r2SCAN meta-GGA run on TiSi2/InAs (110) finished: interface energy = 1.29 J/m²